Calculated properties

[r2SCAN meta-GGA] MgCd2O3 (space group P3m1), (11-20) surface, 7.0 Å film: E_vac − E_CBM = 4.28 eV